Simulation summary

- lanthanum yttrium niobium oxide LaYNb2O8 (C2, No. 5): GGA-PBEsol mean interatomic distance between lanthanum and its 8 nearest neighbouring atoms 2.455 Å, mean interatomic distance between yttrium and its 8 nearest neighbouring atoms 2.371 Å